r2SCAN+D3(BJ) run on C12H11Cl3CoN6 [P-1] (remark: without LO-TO splitting) finished: highest zone-center phonon = 3434 cm⁻¹
evGW@r2SCAN run on Ag2TiCl6 [R-3] finished: computed band gap = 4.28 eV
LDA run on Cs2TaOI5 [I4mm, #107] finished: volume = 37.0 Å³ per atom
r2SCAN+SOC run on Sc3HfCd4 [P4/mmm, #123] finished: density of states within about 0.2 eV of the Fermi level = 0.882 states/eV per atom
r2SCAN+D3(BJ) run on ordered Hf0.5Ti0.5S1.5Se0.5 [Pm, #6], fixed HfZrS3Se cell finished: computed smallest direct gap = 0.671 eV
PET-OMat-S (machine-learned potential) run on ordered Sr1.5Ca1.5Ge5 [C2, #5] finished: shear modulus (Hill average) = 23.14 GPa, Young's modulus (Hill average) = 58.25 GPa, Poisson's ratio (Hill average) = 0.259, longitudinal speed of sound in a polycrystal = 3.913 km/s, transverse speed of sound in a polycrystal = 2.232 km/s, elastic Debye temperature = 253.3 K
r²SCAN run on Ni3AgIn4 [Im-3m, #229] finished: volume = 16.3 Å³ per atom
vdW-DF-cx run on Sn3S [Pmm2, #25], under biaxial strain of +3% in the (001) plane finished: volume = 27.8 Å³ per atom
r²SCAN run on Ruddlesden–Popper Sr3V2O7 [I4/mmm], at 4.5 GPa finished: change in volume = -2.711 %
M06-SX run on Cs2MoI6 [P-3m1] finished: largest spin moment on one atom = 1.830 μB
PET-OMat-S (machine-learned potential) run on La8Cu2Ag [C2/m, #12], under biaxial strain of -2.4% in the (010) plane finished: volume = 30.1 Å³ per atom
CHGNet 0.3.0 (machine-learned potential) run on AuNiO2 [C2/c, #15] finished: lowest optical phonon at the zone centre (negative if imaginary) = -301.7 cm⁻¹
r2SCAN+rVV10 run on Ni4Ag5 [I4/mmm, #139] finished: formation energy = 0.24 eV per atom
PBEsol+SOC run on DyCo3B2 [P6/mmm, #191] finished: largest spin moment on one atom = 4.687 μB, largest orbital moment on one atom, in size = 2.534 μB
SevenNet-l3i5 (machine-learned potential) run on CaGaPb [P6_3/mmc, #194] finished: shear modulus (Hill average) = 9.77 GPa, Young's modulus (Hill average) = 27.03 GPa, elastic constant C11 = 57.38 GPa, elastic constant C12 = 42.90 GPa, elastic constant C13 = 30.55 GPa, elastic constant C33 = 39.83 GPa
MACE-MPA-0 (machine-learned potential) run on TmAgSe2 [P-421m] finished: lowest optical phonon at the zone centre (negative if imaginary) = 39.75 cm⁻¹
MS1 run on molybdenum diphosphide (MoP2) [C2/m, #12] finished: formation energy = -0.43 eV per atom
MACE-MPA-0 (machine-learned potential) run on In2PbFeCl6 [R-3, #148], -0.8% strain applied along the [11-20] axis finished: energy relative to the unstrained cell = 0.097 meV/atom, uniaxial stress, positive in tension = -0.127 GPa
AM05 run on Pt2Tl3 [P-3m1, #164] finished: bulk modulus = 97 GPa
SevenNet-0 (machine-learned potential) run on spinel magnesium cobaltite finished: volume = 9.7 Å³ per atom
GGA-PBEsol run on Cu2HgSiS4 [I-42m, #121] finished: median energy of the optical transitions = 4.117 eV
r²SCAN run on Cu3AsS4 [Pmm2, #25] finished: density = 4.462 g/cm³, mean distance to the nearest neighbour = 2.255 Å; vs experiment: Cu3AsS4 (enargite, Pmn21): density = 4.4 g/cm³ (mineral, specific gravity)
r²SCAN run on Fe7Co [Pmmm], on the lattice of Fe7Pt finished: density of states within about 0.2 eV of the Fermi level = 0.664 states/eV per atom, spin polarisation near the Fermi level = -61.24 %, largest spin moment on one atom = 2.956 μB, orbital moment of the most magnetic element = 0.049 μB
rVV10 run on C2I4O2Pt2 [C2/c], at 4 GPa finished: volume = 23.7 Å³ per atom